DFT results

amorphous In-Ga-Zn-O (In:Ga:Zn = 4:1:1), O atom (bonded to 1 In and 2 Ga; 2.62 Å from the defect) at an O vacancy with one H 3.7 Å away (charge -1; as H on metal; the missing O was bonded to 4 In; the metals nearest to the vacant site are Ga at 1.7 Å, In at 1.7 Å, In at 1.8 Å, In at 3.2 Å and Zn at 3.6 Å) by r²SCAN (remark: such values missed their lab check; a learned potential made the glass; it may ionize in a larger cell; metals trap two of the electrons, and in HSE06 such forms are almost never as stable as charge +1) => quadrupole coupling C_Q of ¹⁷O 5.35 MHz, field-gradient asymmetry η 0.51
alpha-Al2O3 (R-3c), Au-on-Al substitution, charge -1, spin 1/2, about C1 symmetry, nucleus: Au with 6 O at 2.05 to 2.42 Å, part of the defect and with the most spin by r2SCAN on HSE06 geometries => net spin on the atom (in its Voronoi cell) 0.540 electrons